{"compound": "clean NiSi(010) facet (space group No. 62 in the Pnma setting, shortest lattice vector b)", "system": "reaction MoO2Cl2 → MoO2Cl* + Cl*, 1.13 nm² surface unit cell, gas-phase pressure of 10 Pa", "method": "transition-state theory on optB88-vdW//r2SCAN+rVV10", "remark": "r2SCAN+rVV10 missed its lab check on sticking probabilities; a higher saddle may lie on the way; a structure isn't fully relaxed; includes a rearrangement of the surface; its electronic state is in doubt; the adsorbed molecule has a nearly broken bond; the path was followed in a higher electronic state; the product can fall back, so it assumes a further step that takes 1 s; the saddle may be that of another motion; the slab has a lower form", "log10 of the net rate per site in s⁻¹, ignoring competing reactions (150 °C)": -1.3, "log10 of the net rate per site in s⁻¹, ignoring competing reactions (250 °C)": 1.3, "log10 of the net rate per site in s⁻¹, ignoring competing reactions (350 °C)": 1.9, "log10 of the net rate per site in s⁻¹, ignoring competing reactions (450 °C)": 1.7}
{"compound": "bare TiN(100)", "system": "tricarbonyl(cycloheptatriene)molybdenum adsorbed on a full inhibitor layer of acetylacetone (enol) (bound by Hacac → C5H7O2* + ½ H2; 3.4 per nm²), 1.78 nm² cell", "method": "r2SCAN+rVV10", "remark": "not checked against measurements; its electronic state is in doubt", "molecular adsorption energy (negative if bound) [eV]": -0.62}
{"compound": "clean Cu(111)", "system": "reaction Ru(EtCp)2 → C14H17Ru* + H* (by C-H scission; Ru(EtCp)2 = bis(ethylcyclopentadienyl)ruthenium) at a full inhibitor layer of butanoic acid (bound by nPrCOOH → C4H7O2* + ½ H2; 6.1 per nm²), 1.48 nm² surface unit cell, gas-phase pressure of 10 Pa", "method": "transition-state theory on optB88-vdW//r2SCAN+rVV10", "remark": "not checked against measurements; a surface atom is drawn up, over an unknown barrier; from a constrained structure, not a true saddle; the final products' energy is unknown; with estimated vibrations", "log10 of the net rate per site in s⁻¹, ignoring competing reactions (150 °C)": -38.0, "log10 of the net rate per site in s⁻¹, ignoring competing reactions (250 °C)": -30.8, "log10 of the net rate per site in s⁻¹, ignoring competing reactions (350 °C)": -25.9}
{"compound": "a-HfO2 with an OH site density of 6.7 sites/nm²", "system": "reaction O-H* + Hf(NO3)4 → O-Hf(NO3)3* + HNO3 at a full inhibitor layer of acetic acid (bound by AcOH + OH* → C2H3O2* + H2O; 6.7 per nm²), less one molecule per cell,, slab cell with a surface area of 1.19 nm²", "method": "HSE06-D3(BJ)//r2SCAN+rVV10", "remark": "not checked against measurements; a surface atom is drawn up, over an unknown barrier; one patch of a glass that a learned potential made", "reaction energy (from the separated reactants to the adsorbed products) [eV]": -0.48, "reaction energy (from the separated reactants to the separated products) [eV]": -0.18}